We ran r2SCAN on Ta substituting for Ir at the (111) coherent twin boundary in Ir (space group Fm3̄m, no. 225) (remark: not checked against measurements; the reference site may not be converged) and found that its segregation energy (on the site nearest the fault plane, negative if bound) is -0.101 eV and its segregation energy (on the lowest site near the fault, negative if bound) is -0.173 eV.
When the wet chemical oxidation of the Ge-Si bond in SiGe (cluster model GeH₂(SiH₃)-SiH₃) by aqueous Cl₂ (3 additional explicit water molecules, 1 M etchant, single-step oxidation) is calculated with ωB97M-V/SMD//B3LYP-D4 (remark: this method missed its lab check; the change with temperature is unreliable; ωB97M-V's barriers for Ge and SiGe are far above those from measured etch rates), the Gibbs energy barrier at 80 °C (largest rise from the reactants or any minimum reached first) is 113.4 kJ/mol and the log10 of the Eyring rate per bond in s⁻¹ (80 °C, 1 mol/L of etchant) is -3.9.
We ran PBE0-D3(BJ) on the gas-phase reaction TeH(hmds) → Te + SiMe3(NHSiMe3) (hmds: bis(trimethylsilyl)amido) and found that its magnitude of the transition state's imaginary frequency is 1429 cm-1, its Te-H distance in the transition state (breaking bond) is 1.736 Å, its Te-N distance in the transition state (breaking bond) is 2.204 Å and its N-H distance in the transition state (forming bond) is 1.529 Å.
We ran r2SCAN on the 12 non-hydroxyl O atoms (those within 4 Å of the defect) at interstitial H (charge -1; as a hydroxyl; nearest metals Zn at 2.7 Å, In at 2.7 Å, In at 2.8 Å, Zn at 2.8 Å and In at 3.0 Å) in amorphous oxide of In and Zn in the atomic ratio 1:1 (remark: not checked against measurements; a learned potential made the glass; it may ionize in a larger cell; metals trap two of the electrons, and in HSE06 such forms are almost never as stable as charge +1; includes a lasting rearrangement of the glass; without the cell's charged background, about 0.2 eV higher per unit of positive charge) and found that its mean initial-state O 1s binding-energy shift (relative to the same atoms without the defect) is 0.12 eV.
When gaseous NiH2 (name: nickel dihydride) is calculated with ωB97M-V without VV10//ωB97X-D3(BJ) (remark: not checked against measurements; a ground state's spin is unsure), the mean static electronic polarizability is 4.92 Å³.
When a fluorine dopant on an oxygen site in monoclinic HfO₂ (space group P2₁/c, no. 14) (substitutional on Wyckoff letter e (multiplicity 4), CN(Hf) = 3, CN(O) = 1, overall mean neighbour distance 2.19 Å) is calculated with DD-RSH-CAM (remark: this method missed its lab check), the highest stable charge is 1 e and the lowest stable charge is -1 e.
We ran RPBE//rev-vdW-DF2 on the decomposition of surface-bound CH₃NC to surface-bound CH₂NC and hydrogen adatom on Mo(111) (remark: not checked against measurements) and found that its reaction energy (each species adsorbed separately) is 0.06 eV.
We ran harmonic transition-state theory on optB88-vdW//rev-vdW-DF2 on the reaction MoBr4* + Si* → MoBr3* + SiBr* on Si-terminated tetragonal MoSi2(112) (remark: the same calculation in rev-vdW-DF2 missed its lab check on barriers; the surface itself rearranges; a lower path, on which other bonds change too, may exist) and found that its log10 of the backward rate constant in s⁻¹ (300 °C, per site at unit coverages) is -6.4.
When monoclinic (P21/c) Hf0.5Zr0.5O2 (clamped to the polar phase's (001) plane at +3% biaxial strain, in its own lowest orientation, one quasi-random Hf16Zr16O64 cell) is calculated with PBEsol (remark: not checked against measurements), the energy relative to the polar Pca21 film is -121.2 meV per formula unit.
We ran LDA + Landauer transport on Mn on Ti sites of the (011) twin boundary in the C54 polymorph of TiSi₂ (3.53 solute atoms per square nanometre, a-axis shortest, c-axis longest) (remark: the same calculation in r2SCAN missed its lab check on pure metals' clean boundaries; the solute hardly binds there; the solute's site lies off the boundary plane; what a magnetic solute adds depends strongly on the functional; the functionals differ on the solute's moment; may not be converged; its magnetic state is unsure) and found that its specific resistance added to the clean boundary's is 1.36 fΩ m², its specific resistance is 2.16 fΩ m², its mean electron reflection probability is 56.8 % and its Landauer conductance per area is 0.2632 ×10¹⁵ S/m².
We ran RPBE-D3//r2SCAN+rVV10 on AlMe3 adsorbed on Si(100)-(2×1), with one Br on each dimer atom (coverage 0.85 per nm², intact) (remark: not checked against measurements; counts from the monomer, though the vapour can be largely dimers; at best metastable, as a reacted form is lower in r2SCAN+rVV10) and found that its adsorption energy (negative if bound) is -0.38 eV.
We ran r2SCAN+rVV10 on the etch step (*Si)GeH3 + *Si-H → *Si + *Si + GeH4(g) (GeH4 leaving, with a neighbour's H; once the site has reacted with 2 H2) on (100) surface of Si₀.₅Ge₀.₅ in the 2×1 reconstruction with one H at each end of every dimer (at the germanium atom originally bound to hydrogen at 1.53, 1.53 and 1.54 Å and to silicon at 2.39 Å, with the 2.39 Å bond being cleaved, 1.22 nm² slab model) (remark: not checked against measurements; may include the relief of strain in an etched pit; one random arrangement of the alloy) and found that its reaction energy (to the adsorbed products, before desorption) is 1.68 eV.
We ran r2SCAN+rVV10 on a full inhibitor layer of methanesulfonic acid (bound by MeSO3H → CH3SO3* + ½ H2) on clean Cu(111) (inhibitor coverage 5.4 nm⁻² (molecules), 1.48 nm² cell) and found that its mean length of the O-Cu bonds to the surface is 2.07 Å, its mean Bader charge of a molecule's largest adsorbed fragment is -0.69 e and its change in the cell's dipole moment from the uninhibited surface (positive if its positive end points outward) is 0.70 e Å.
We ran r2SCAN+rVV10 on the reaction Si2H6(g) → Si2H5* + H* (dissociative adsorption) at the two atoms of one dimer (bare Ge and bare Ge) on clean Ge(001)-2×1, strained by −3.0% in its plane (2.41 nm² cell) and found that its zero-point correction to the activation barrier (from the adsorbed state) is -0.05 eV, its zero-point correction to the transition-state energy (relative to the separated reactants) is -0.03 eV, its zero-point correction to the adsorption energy before reaction is 0.03 eV and its zero-point correction to the reaction energy (from the separated reactants to the product) is 0.01 eV.
When Zr5AlPb3 (space group P63/mcm) (r2SCAN structure) is calculated with LAK + Boltzmann transport with a constant mean free path (remark: the same calculation in r2SCAN missed its lab check; the mean Hall coefficient's sign depends on the scattering that is assumed; so anisotropic that a polycrystal's value can lie far from the mean), the ordinary weak-field Hall coefficient at 295 K (negative if electron-like) (field along a) is -2.59 ×10⁻¹⁰ m³/C, the ordinary weak-field Hall coefficient at 295 K (negative if electron-like) (field along c) is 1.76 ×10⁻¹⁰ m³/C and the ordinary weak-field Hall coefficient at 295 K (negative if electron-like) (averaged over directions) is -1.14 ×10⁻¹⁰ m³/C.
We ran scalar-relativistic r2SCAN on a pair of neutral Kr and Rh atoms in vacuum (lowest-energy state found, μ > 0 for Rh(δ+) polarity) and found that its dipole moment (1.3 Å apart) is 0.90 D, its dipole moment (1.4 Å apart) is 0.90 D, its dipole moment (1.5 Å apart) is 0.79 D, its dipole moment (1.6 Å apart) is 0.63 D, its dipole moment (1.8 Å apart) is 0.69 D and its dipole moment (2 Å apart) is 0.21 D.
We ran ωB97X-D3(BJ) on gaseous Co(OMe)⁺ (quartet, cation of: methoxocobalt) and found that its Hirshfeld charge on the Co atom is 0.96 e, its Hirshfeld charge on the methoxo ligand is 0.04 e, its Hirshfeld spin population on the Co atom is 2.54 and its Hirshfeld spin population on the methoxo ligand is 0.46.
When gaseous FeCpH(CO)⁻ (doublet, anion of: carbonyl(cyclopentadienyl)hydridoiron) is calculated with ωB97X-D3(BJ), the shortest Fe-C distance (center to ligand) is 1.709 Å, the longest Fe-C distance (center to ligand) is 2.216 Å, the Fe-H distance (center to ligand) is 1.569 Å, the C-Fe-Cp angle is 138 degrees, the C-Fe-H angle is 88 degrees and the Cp-Fe-H angle is 132 degrees.
When the reaction Ni(CH2CHCH2)(Cp)* → Ni(CH2CHCH)(Cp)* + H* on Ni-terminated δ-Ni2Si(100) (axes b < a < c) is calculated with optB88-vdW//rev-vdW-DF2 (remark: this method puts whole depositions too far uphill), the reaction energy (each species adsorbed separately) is 0.26 eV.
We ran r2SCAN-D4//PBE0-D3(BJ) on the gas-phase reaction AsMe2(OMe) → AsMe2 + OMe (remark: not checked against measurements) and found that its bond dissociation enthalpy at 298 K is 276.3 kJ/mol.
We ran r2SCAN+rVV10 on Sr-doped polar orthorhombic HfO₂ (Pca2₁) with Sr on 3.12% of cation sites and charge-compensating vacancies on 1.56% of O sites (biaxially strained (+3%) (111) film, one Hf₃₁SrO₆₃ special quasi-random supercell, monodomain state, direction 1 the long axis and direction 3 the polar axis, with P measured from fluorite) (remark: not checked against measurements) and found that its elastic constant C11 is 219 GPa, its elastic constant C22 is 358 GPa, its elastic constant C33 is 360 GPa, its elastic constant C23 is 100 GPa, its elastic constant C13 is 47 GPa and its elastic constant C12 is 77 GPa.
We ran scalar-relativistic r2SCAN on a pair of neutral Sr and Hg atoms in vacuum (lowest electronic state identified) and found that its energy of the next electron configuration found above the lowest (0.35 Å apart) is 0.42 eV, its energy of the next electron configuration found above the lowest (0.45 Å apart) is 0.75 eV, its energy of the next electron configuration found above the lowest (0.5 Å apart) is 0.16 eV, its energy of the next electron configuration found above the lowest (0.6 Å apart) is 0.47 eV, its energy of the next electron configuration found above the lowest (0.7 Å apart) is 0.52 eV and its energy of the next electron configuration found above the lowest (1.4 Å apart) is 0.88 eV.
We ran HSE06-D3//r2SCAN+rVV10 on (2,4-dimethylpentadienyl)(ethylcyclopentadienyl)ruthenium adsorbed on dried amorphous SiO2, with strained, exposed Si and 1.4 free OH per nm² (not dissociated, surface concentration 0.69E14 cm-2) (remark: the same calculation in r2SCAN+rVV10 missed its lab check; one small patch, and a learned potential made the glass; the surface is metastable, as it has a lower form) and found that its adsorption energy (negative if bound) is -1.13 eV.
When Pca21-phase Hf₀.₅Zr₀.₅O₂ doped with 6.25% Y and 3.12% Ge (cation-site basis) and containing 1.56% compensating O vacancies (O-site basis) (unstressed, a single quasi-random Zr₁₅Hf₁₄Y₂GeO₆₃ supercell, uniform P reversal in which polar and spacer layers trade places) is calculated with r2SCAN (remark: not checked against measurements), the switching barrier is 38.0 meV per formula unit, the energy of the reversed state relative to the start, with the dopants left in place is 22.0 meV per formula unit and the spontaneous polarization (half the charge switched along c) is 44.2 μC/cm².